Computed values

We ran r²SCAN on the Re–O-terminated diamond(111) interface and found that its energy per unit interface area is -2.36 J/m^2.
When a film of ZnSnSb2(100) on CuAlTe2(001), lattice match 2 is calculated with HSE (remark: not checked against measurements), the valence band discontinuity ΔEv (positive if higher in ZnSnSb2) is 0.32 eV and the conduction band discontinuity ΔEc (positive if higher in ZnSnSb2) is -1.43 eV.
We ran r²SCAN on Bi_Si at the NiSi(001)/Si(001) interface (0.56 x 10^14 cm^-2) (remark: the contact is strongly strained; the reference site may not be converged; an idealized interface; this method failed its lab check) and found that its E_seg (from bulk Si) is -1.27 eV and its segregation energy E_seg from the NiSi interior is -2.34 eV.
We ran r²SCAN+rVV10 on Cu(100) deposited on orthorhombic BaTiO3(100) (remark: this method failed a lab check: work of separation) and found that its work per unit area to separate the interface into two free surfaces is 1.39 J/m^2.
We ran r²SCAN+rVV10 on KMnF3(100) deposited on orthorhombic BaTiO3(100) and found that its work per unit area to separate the interface into two free surfaces is 1.76 J/m^2, its shortest interatomic distance across the interface is 2.04 Å and its interface dipole Δ is -1.96 eV.
When the Y3Si5–Si(111) interface, with Hf segregated at the interface is calculated with r²SCAN with HSE06 band edges (remark: this method failed its lab check), the ΦBn is 0.11 eV and the ΦBp is 1.01 eV.
When the In0.625Ga0.375P–GaAs heterointerface, pseudomorphic on GaAs(110) is calculated with HSE06 + SOC, the conduction band discontinuity ΔEc (positive if higher in GaAs) is -0.067 eV, the valence band discontinuity ΔEv (positive if higher in In0.625Ga0.375P) is -0.390 eV, the calculated Eg(In0.625Ga0.375P) is 1.761 eV and the calculated Eg(GaAs) is 1.304 eV.
We ran r²SCAN+rVV10 on CoSi2(111) deposited on MgSe(100) and found that its shortest interatomic distance across the interface is 2.50 Å and its interface dipole Δ is 1.28 eV.
We ran r²SCAN+rVV10 on LuSe3 in bilayer form and found that its perpendicular interlayer spring constant per unit area (k⊥) is 64.7 GPa/nm, its shear stiffness Ks is 15.1 GPa/nm and its z_min(upper-layer nuclei) − z_max(lower-layer nuclei) is 3.530 Å.
We ran r²SCAN on the V4As3–β-Ga2O3(100) interface and found that its energy per unit interface area is 1.68 J/m^2.
We ran r²SCAN with HSE06 band edges on a film of crystalline Nb3Tc on Al2O3, interfacial oxygen 7 nm⁻² (remark: a learned potential made the glass; doubtful) and found that its ΦBp is 3.837 eV.
When LaGaO3(001) deposited on SiC(110) (F-43m) is calculated with r²SCAN+rVV10, the work per unit area to separate the interface into two free surfaces is 3.58 J/m^2, the shortest interatomic distance across the interface is 1.68 Å and the interface dipole Δ is -1.26 eV.